Calculated properties

With GGA-PBE, we obtain for Sr₅HgGe₂ in I4/mcm, #140 a density of 4.63 g/cm³, an energy above competing phases of 31 meV/atom, a cohesive energy of 2.47 eV/atom and a states at Fermi level of 0.79 per eV per atom.
With r²SCAN, we obtain for Sn₂AsSe in R3̄m, #166 a density of 6.44 g/cm³, an energy above competing phases of 72 meV/atom, a cohesive energy of 3.17 eV/atom and a states at Fermi level of 0.53 per eV per atom.
With r²SCAN+rVV10, we obtain for MgMnBr6 in R-3 a formation energy of -1.0 eV per atom.
With r²SCAN+rVV10, we obtain for Al₂TeS₂ in Cmc2₁, #36 a magnetic moment of 0.0 μB per atom.
With r²SCAN+rVV10, we obtain for K₂SeBr₂Cl₄ in I4/m, #87 a lowest optical vibration at Γ of 35 cm⁻¹ and a highest vibration at Γ, with the longitudinal shift of 313 cm⁻¹.
With r²SCAN+rVV10, we obtain for ordered Cd₀.₇₅Zn₀.₂₅Se in P4̄3m, #215 a volume of 27 Å³ per atom.
With r²SCAN, we obtain for KRa₂LaO₄ in Cmmm, #65 a magnetic moment of 0.0 μB per atom.
Calculations on Zr₂RuRhSb₂ in P4̄m2, #115 with r²SCAN yield a magnetic moment of 0.0 μB per atom.